According to DFT (r2SCAN), a configurationally random alloy of SrZrxRu1−xO3 (x = 0.75) (Pnma, No. 62) has a volume of 13.4 Å³ per atom.